## CsCl-type ZrRu, neutral V_Ru, 32 atoms/cell
optB86b-vdW results
near-Fermi-level density of states (DOS, window half-width ≈ 0.4 eV): 0.426 states/eV per atom

## Si-II, In_Si, x_In = 3.12%
PBEsol results
remark: doubtful
near-Fermi-level density of states (DOS, window half-width ≈ 0.4 eV): 0.378 states/eV per atom

## hexagonal RhB, S_B, 1 in every 16 substituted
PBEsol results
near-Fermi-level density of states (DOS, window half-width ≈ 0.4 eV): 0.225 states/eV per atom

## hafnium zirconium nitride Hf2Zr2N3 (space group R3m, No. 160), neutral V_Hf (3-fold site), -0.8% biaxial strain in the (0001) plane of the ordered structure, 28-atom supercell
PBEsol results
remark: doubtful
near-Fermi-level density of states (DOS, window half-width ≈ 0.4 eV): 0.422 states/eV per atom